Calculated properties

Within LDA, Ir3RhP4S4 in R3 (remark: doubtful: it includes the strain energy of another functional's geometry) is found to have an E_mix (ref. IrPS and RhPS, both P213) of -0.125 meV atom⁻¹.